Calculated properties

low-density amorphous InGaZnO4 (4.75 g/cm³), Zn atom (bonded to 4 O; to 3 O without the defect; 3.01 Å from the defect) at interstitial H (charge +1; as a hydroxyl; nearest metals In at 2.6 Å, In at 2.7 Å, Zn at 3.0 Å, Zn at 3.6 Å and Zn at 3.8 Å) by r²SCAN (remark: not checked against measurements; a learned potential made the glass; without the cell's charged background, about 0.2 eV higher per unit of positive charge; with the core hole its sign may differ) -> initial-state Zn 1s binding-energy shift (relative to its element's mean in the defect-free film) 0.70 eV, initial-state Zn 1s binding-energy shift (relative to the same atom without the defect) 0.12 eV